{"formula": "KFeCl3", "sg": "Pnma", "case": "+0.75% biaxial strain in the (010) plane", "xc": "PBEsol", "longest center-to-vertex distance in the K coordination polyhedron [Å]": 3.351, "lattice strain perpendicular to the (010) planes [%]": -0.420}